DFT (PBEsol) predicts that Sc₈PdCu₂ [C2/m, #12] has a near-Fermi-level density of states (DOS, window half-width ≈ 0.4 eV) of 0.982 states/eV per atom, a polycrystalline shear modulus in the Voigt-Reuss-Hill approximation of 32.28 GPa, a polycrystalline Young's modulus (Hill) of 84.98 GPa, an isotropic Poisson ratio (VRH) of 0.316, a v_L (polycrystal) of 5.168 km/s and a speed of sound (shear waves, polycrystal) of 2.678 km/s.
revTPSS gives W₃MoGe₂Si₆ [C2/m, #12] a near-Fermi-level density of states (DOS, window half-width ≈ 0.4 eV) of 0.144 states/eV per atom.
DFT (PBEsol) predicts that CrRh₃ [Pm-3m, #221] has a near-Fermi-level density of states (DOS, window half-width ≈ 0.4 eV) of 0.979 states/eV per atom, a spin polarization near E_F of 34.49 % and a largest local magnetic moment (spin contribution) of 1.672 Bohr magnetons.
HSE06 hybrid DFT gives nickel substituting for platinum in Ti₃Pt [Pm-3n, #223] (site fraction 1/8) a near-Fermi-level density of states (DOS, window half-width ≈ 0.4 eV) of 0.861 states/eV per atom.
HSE06 hybrid DFT gives a neutral tungsten vacancy (site 2 of 2) in WIr₂Rh [Amm2, #38] (32-atom supercell) a near-Fermi-level density of states (DOS, window half-width ≈ 0.4 eV) of 0.411 states/eV per atom.
AM05 predicts that Ti₂WMn₃ [P4/mmm, #123] has a near-Fermi-level density of states (DOS, window half-width ≈ 0.4 eV) of 0.693 states/eV per atom, a spin polarization near E_F of -21.14 % and a largest local magnetic moment (spin contribution) of 0.718 Bohr magnetons.
HSE06 hybrid DFT predicts that MnPdP [P31m, #157] has a near-Fermi-level density of states (DOS, window half-width ≈ 0.4 eV) of 0.307 states/eV per atom, a spin polarization near E_F of 13.40 % and a largest local magnetic moment (spin contribution) of 3.727 Bohr magnetons.
r2SCAN meta-GGA gives a neutral iridium vacancy (site 1 of 3) in Sr₂Ir₄InGe₃ [P-4m2, #115] (30-atom supercell) a near-Fermi-level density of states (DOS, window half-width ≈ 0.4 eV) of 0.450 states/eV per atom.
WC predicts that NbVCu₄ [C2/m, #12] has a near-Fermi-level density of states (DOS, window half-width ≈ 0.4 eV) of 0.714 states/eV per atom.
BEEF-vdW gives Ca substituting for Sr in SrRuIr2Ga4 [R-3m] (1 in 4) a near-Fermi-level density of states (DOS, window half-width ≈ 0.4 eV) of 0.395 states/eV per atom.
DFT (PBEsol) predicts that chlorine substituting for oxygen (site 2 of 4) in pseudolyonsite (copper(II) orthovanadate) (site fraction 1/16) (remark: not the ground state) has a near-Fermi-level density of states (DOS, window half-width ≈ 0.4 eV) of 0.291 states/eV per atom, a spin polarization near E_F of -42.13 %, a net spin magnetic moment per cell of 4.913 Bohr magnetons and a largest local magnetic moment (spin contribution) of 0.556 Bohr magnetons.
HSE06 hybrid DFT gives Ga substituting for Zn (next to 7 Ag, 2 Au and 3 Zn) in Au2Ag5Zn4 [C2/m] (1 in 12) a near-Fermi-level density of states (DOS, window half-width ≈ 0.4 eV) of 0.201 states/eV per atom.
OFR2 predicts that a neutral native aluminum interstitial in LaIrAl₆ [P4/mmm, #123] (32-atom supercell) has a near-Fermi-level density of states (DOS, window half-width ≈ 0.4 eV) of 0.324 states/eV per atom.
HSE06 hybrid DFT predicts that Sr4Ti4O11 [Pmm2] has a near-Fermi-level density of states (DOS, window half-width ≈ 0.4 eV) of 0.152 states/eV per atom, a spin polarization near E_F of 58.60 % and a largest local magnetic moment (spin contribution) of 0.278 Bohr magnetons.
HSEsol+SOC predicts that Sr₂PtAuAl₁₂ [I4/mmm, #139] has a near-Fermi-level density of states (DOS, window half-width ≈ 0.4 eV) of 0.206 states/eV per atom and a mixing enthalpy with respect to P4/mmm SrPtAl₆ and P4/mmm SrAuAl₆ of -7.569 meV per atom.
r2SCAN meta-GGA predicts that Hf₂S (dihafnium sulfide) [P6₃/mmc, #194] has a near-Fermi-level density of states (DOS, window half-width ≈ 0.4 eV) of 0.428 states/eV per atom.
r2SCAN meta-GGA predicts that antimony substituting for silicon (4-fold site) in IrNiSi₄ [R-3m, #166] (site fraction 1/16) has a near-Fermi-level density of states (DOS, window half-width ≈ 0.4 eV) of 0.233 states/eV per atom.
DFT (PBEsol) gives a neutral Cu interstitial in Ca6FeN5 [P63/mcm] (24-atom cell) a near-Fermi-level density of states (DOS, window half-width ≈ 0.4 eV) of 0.285 states/eV per atom, a spin polarization near E_F of 19.23 %, a net spin magnetic moment per cell of 5 Bohr magnetons and a largest local magnetic moment (spin contribution) of 1.668 Bohr magnetons.
HSE06 hybrid DFT gives Y₂Ir₃NiAl₄ [P-4m2, #115] a near-Fermi-level density of states (DOS, window half-width ≈ 0.4 eV) of 0.419 states/eV per atom.
DFT-LDA gives aluminum substituting for tin (site 1 of 3) in ordered Sn₀.₃Ge₀.₆Si₀.₁ [Cm, #8] (site fraction 1/9) a near-Fermi-level density of states (DOS, window half-width ≈ 0.4 eV) of 0.158 states/eV per atom.
rVV10 gives 1T-niobium disulfide a near-Fermi-level density of states (DOS, window half-width ≈ 0.4 eV) of 0.556 states/eV per atom.
optPBE-vdW predicts that tin substituting for aluminum (next to 6 Al, 2 Cu and 4 Mo) in Mo₄NiCuAl₁₀ [Pmmm, #47] (site fraction 1/20) has a near-Fermi-level density of states (DOS, window half-width ≈ 0.4 eV) of 0.424 states/eV per atom.
rev-vdW-DF2 gives Ti₄TaV₃Si₈ [Pmm2, #25] a near-Fermi-level density of states (DOS, window half-width ≈ 0.4 eV) of 0.621 states/eV per atom.
r2SCAN+SOC gives Ga substituting for Sn (site 1 of 2) in CaRu4Sn6 [I-42m] (1 in 18) a near-Fermi-level density of states (DOS, window half-width ≈ 0.4 eV) of 0.706 states/eV per atom.